Relaxed structures from a DFT study of cleavage through a sheet of As on Mo sites in the (100) plane of Mo (Im-3m); 2.52 As per nm² or 1 per 4 primitive cells of the plane, neutral cell, cut between atomic planes 1.58 Å apart

They can include metastable forms, forms that only their symmetry keeps from distorting, and reference structures, such as a clean host or a free molecule. Many lattices were held, and may come from another functional. Learned potentials proposed many of the starting structures, and made any amorphous part.

A slab (1 As and 39 Mo atoms), relaxed in r2SCAN with the first 8 atoms held:
40
Lattice="6.3028 0 0 0 6.3028 0 0 0 26.7" pbc="T T F"
Mo 1.576 1.576 12.553
Mo 4.727 1.576 12.553
Mo 1.576 4.727 12.553
Mo 4.727 4.727 12.553
Mo 0 0 14.128
Mo 3.151 0 14.128
Mo 0 3.151 14.128
Mo 3.151 3.151 14.128
Mo 1.401 1.401 6.357
Mo 4.908 1.749 6.358
Mo 4.554 4.554 6.361
Mo 1.749 4.908 6.358
Mo 3.161 0.009 7.793
Mo 3.143 3.143 7.793
Mo 0.009 3.161 7.793
Mo 6.295 6.295 7.792
Mo 1.575 1.575 9.408
Mo 4.73 1.579 9.409
Mo 1.579 4.73 9.409
Mo 4.726 4.726 9.41
Mo 3.151 0 10.955
Mo 0 3.151 10.955
Mo 3.15 3.15 10.953
Mo 6.301 6.301 10.955
Mo 1.582 1.582 15.725
Mo 4.722 1.58 15.724
Mo 1.58 4.722 15.724
Mo 4.724 4.724 15.724
Mo 0 0 17.22
Mo 3.152 0.002 17.244
Mo 0.002 3.152 17.244
Mo 3.151 3.151 17.323
Mo 1.548 1.548 18.911
Mo 4.756 1.548 18.906
Mo 1.548 4.756 18.906
Mo 4.756 4.756 18.903
Mo 0.001 0.001 20.245
Mo 6.295 3.15 20.258
Mo 3.15 6.295 20.258
As 3.157 3.157 20.381

A periodic cell of the crystal with a sheet of the guest (Mo39As), relaxed in r2SCAN with its height free:
{"group": "P4/mmm", "cell": {"a": 6.303, "c": 15.753}, "sites": [["As", "1d", 0.5, 0.5, 0.5], ["Mo", "1b", 0, 0, 0.5], ["Mo", "2e", 0, 0.5, 0.5], ["Mo", "2g", 0, 0, 0.1012], ["Mo", "2g", 0, 0, 0.3009], ["Mo", "2h", 0.5, 0.5, 0.101], ["Mo", "2h", 0.5, 0.5, 0.3008], ["Mo", "4i", 0, 0.5, 0.0999], ["Mo", "4i", 0, 0.5, 0.2999], ["Mo", "4j", 0.25, 0.25, 0], ["Mo", "8r", 0.2483, 0.2483, 0.3995], ["Mo", "8r", 0.2498, 0.2498, 0.2001]]}
